hexagonal La-Ir-Al compound LaIr3Al2 (P6/mmm, hexagonal) | r2SCAN meta-GGA | theoretical band gap: 0.0 eV
rhombohedral UHBr2 (R3m, rhombohedral) | HSE06 hybrid DFT | theoretical band gap: 2.2 eV